Simulation summary

InSiO3(11-20) surface (P-31m), 9.5 Å film | HISS | conduction band minimum below the vacuum level: 3.96 eV
VNICl3 (P-1), sheet, 2 layers | HISS | conduction band minimum below the vacuum level: 4.68 eV
In6Ga2TeSe7, sheet | HISS (remark: doubtful) | conduction band minimum below the vacuum level: 3.95 eV
CaMg5As4(11-20) surface (P-3m1), 4.3 Å film | PBEsol+D3(BJ) | conduction band minimum below the vacuum level: 3.45 eV
MgZn2S2Te(100) surface (Imm2), 10.0 Å film | PBEsol+U | conduction band minimum below the vacuum level: 3.58 eV
MgCd2Se3 (P-3m1), (10-10) surface, 13.7 Å film | HSE06 | conduction band minimum below the vacuum level: 4.85 eV
NaTaN2(110) surface (I-42d), 11.3 Å film | r2SCAN | conduction band minimum below the vacuum level: 2.65 eV
Cd2ZnTe3(010) surface (Cc), 6.7 Å film | WC | conduction band minimum below the vacuum level: 3.60 eV